Computed values

In2GaAl3N6 [Cm], neutral F interstitial, 36-atom cell, from the pure elements / PET-MAD-S 1.6 (machine-learned potential) / E_f: -0.54 eV
SnSi4C5 [I-4m2], neutral Sn interstitial, 50-atom cell, from the pure elements / PET-MAD-S 1.6 (machine-learned potential) / E_f: 11.48 eV